Calculated properties

formula	case	functional	remark	core-level Ni 2p3/2 binding-energy shift (relative to the substrate's own line) [eV]
bare NiSi(010), in the setting Pnma, whose b is the shortest axis	surface Ni atom (bonded to 4 Si, and to N of the adsorbate; 0.3 Å above the adsorbate-free surface's top heavy atom) beside reacted Ta(NMe2)5 (split into C8H24N4Ta (on Ni and Si) and C2H6N (on Ni and Si)), coverage 0.44 per nm²	PBEsol ΔSCF on r²SCAN+rVV10 geometries	its lab check passed, but had no case like this; the thin slab distorts; the surface is metastable, as it has a lower form; other products may be lower	-0.87